Calculated properties

r2SCAN+rVV10 run on Cs2Sr2AsP in P4mm finished: electron density-of-states effective mass = 0.29 m_e, 300 K effective density of conduction-band states NC = 3.9e+18 cm^-3, gap to the next-higher conduction band = 0.03 eV, valence-band hole effective mass = 1.2 m_e, m*_DOS,h = 1.9 m_e, valence band effective density of states Nv at 300 K = 6.4e+19 cm^-3
r2SCAN+U run on RaMn2O3 in Immm finished: electron density-of-states effective mass = 0.34 m_e, 300 K effective density of conduction-band states NC = 5e+18 cm^-3, spacing of the two lowest conduction bands in the spin channel of the CBM = 1.30 eV, valence-band hole effective mass = 1.7 m_e, m*_DOS,h = 5.4 m_e, valence band effective density of states Nv at 300 K = 3.1e+20 cm^-3
r2SCAN run on trigonal Li3AcP2 in P-3m1 finished: electron density-of-states effective mass = 1.0 m_e, 300 K effective density of conduction-band states NC = 2.5e+19 cm^-3, gap to the next-higher conduction band = 1.96 eV, valence-band hole effective mass = 0.56 m_e, m*_DOS,h = 2.4 m_e, valence band effective density of states Nv at 300 K = 9.3e+19 cm^-3
r2SCAN+rVV10 run on rhombohedral K2CaSnBr6 in R3 finished: electron density-of-states effective mass = 4.0 m_e, 300 K effective density of conduction-band states NC = 2e+20 cm^-3, gap to the next-higher conduction band = 0.06 eV, valence-band hole effective mass = 2.4 m_e, m*_DOS,h = 2.1 m_e, valence band effective density of states Nv at 300 K = 7.5e+19 cm^-3
r2SCAN run on tetragonal AgHg2GaS4 in I-42m finished: electron density-of-states effective mass = 0.092 m_e, 300 K effective density of conduction-band states NC = 7e+17 cm^-3, gap to the next-higher conduction band = 2.99 eV, valence-band hole effective mass = 1.1 m_e, m*_DOS,h = 2.1 m_e, valence band effective density of states Nv at 300 K = 7.5e+19 cm^-3
r2SCAN run on monoclinic CuMgP2O7 in C2 finished: electron density-of-states effective mass = 18 m_e, 300 K effective density of conduction-band states NC = 1.9e+21 cm^-3, spacing of the two lowest conduction bands in the spin channel of the CBM = 4.17 eV, valence-band hole effective mass = 14 m_e, m*_DOS,h = 12 m_e, valence band effective density of states Nv at 300 K = 1e+21 cm^-3
r2SCAN run on cubic Rb3IrH6 in Fm-3m finished: electron density-of-states effective mass = 1.3 m_e, 300 K effective density of conduction-band states NC = 3.7e+19 cm^-3, gap to the next-higher conduction band = 0.75 eV, energy separation between the two highest valence bands = 0.00 eV
r2SCAN+rVV10 run on Zn3PAt3 in Pm finished: electron density-of-states effective mass = 0.13 m_e, 300 K effective density of conduction-band states NC = 1.2e+18 cm^-3, gap to the next-higher conduction band = 0.70 eV, valence-band hole effective mass = 0.88 m_e, m*_DOS,h = 1.3 m_e, valence band effective density of states Nv at 300 K = 3.7e+19 cm^-3
r2SCAN run on hexagonal ZnS in P6_3mc finished: electron density-of-states effective mass = 0.20 m_e, 300 K effective density of conduction-band states NC = 2.3e+18 cm^-3, gap to the next-higher conduction band = 0.00 eV, valence-band hole effective mass = 1.3 m_e, m*_DOS,h = 2.1 m_e, valence band effective density of states Nv at 300 K = 7.4e+19 cm^-3; vs observed: ZnS (phase not stated): hole mass = 0.57 m_e (weighted average)
r2SCAN+rVV10 run on C11H17CoNO7S2 in C2/c finished: electron density-of-states effective mass = 11 m_e, 300 K effective density of conduction-band states NC = 9.3e+20 cm^-3, spacing of the two lowest conduction bands in the spin channel of the CBM = 0.00 eV, opposite-spin CB edge relative to the overall CB minimum = 0.21 eV, m*_DOS,h = 19 m_e, valence band effective density of states Nv at 300 K = 2.2e+21 cm^-3
r2SCAN run on monoclinic RbGaCr2O8 in C2/m finished: electron density-of-states effective mass = 7.0 m_e, 300 K effective density of conduction-band states NC = 4.6e+20 cm^-3, gap to the next-higher conduction band = 0.24 eV, valence-band hole effective mass = 3.3 m_e, m*_DOS,h = 5.1 m_e, valence band effective density of states Nv at 300 K = 2.9e+20 cm^-3
r2SCAN run on triclinic BaZnP2O7 in P-1 finished: electron density-of-states effective mass = 0.55 m_e, 300 K effective density of conduction-band states NC = 1e+19 cm^-3, gap to the next-higher conduction band = 1.41 eV, valence-band hole effective mass = 8.3 m_e, m*_DOS,h = 8.0 m_e, valence band effective density of states Nv at 300 K = 5.7e+20 cm^-3
r2SCAN+U run on monoclinic Sr3Cr2ZrO9 in C2 finished: electron density-of-states effective mass = 17 m_e, 300 K effective density of conduction-band states NC = 1.8e+21 cm^-3, spacing of the two lowest conduction bands in the spin channel of the CBM = 0.01 eV, valence-band hole effective mass = 4.5 m_e, m*_DOS,h = 8.9 m_e, valence band effective density of states Nv at 300 K = 6.6e+20 cm^-3
r2SCAN run on Li4RhF7 in F-43m finished: electron density-of-states effective mass = 3.6 m_e, 300 K effective density of conduction-band states NC = 1.7e+20 cm^-3, gap to the next-higher conduction band = 0.41 eV, valence-band hole effective mass = 15 m_e, m*_DOS,h = 35 m_e, valence band effective density of states Nv at 300 K = 5.1e+21 cm^-3
r2SCAN+U run on NaAgMn2Cl6 in R3 finished: electron density-of-states effective mass = 0.30 m_e, 300 K effective density of conduction-band states NC = 4e+18 cm^-3, spacing of the two lowest conduction bands in the spin channel of the CBM = 0.51 eV, opposite-spin CB edge relative to the overall CB minimum = 0.03 eV, valence-band hole effective mass = 5.9 m_e, m*_DOS,h = 4.4 m_e
r2SCAN run on rhombohedral BaHf(BO3)2 in R-3c finished: electron density-of-states effective mass = 1.4 m_e, 300 K effective density of conduction-band states NC = 4.3e+19 cm^-3, gap to the next-higher conduction band = 0.03 eV, valence-band hole effective mass = 3.5 m_e, m*_DOS,h = 3.9 m_e, valence band effective density of states Nv at 300 K = 1.9e+20 cm^-3